crystal & space group & system & theory & average DOS within approximately ±0.4 eV of the Fermi level [states/eV per atom] \\
\hline
Ba$_{4}$Au$_{3}$Zn & Pmm2 & Zn-site Ga (GaZn), 1 out of 4 & HSE12s & 0.658 \\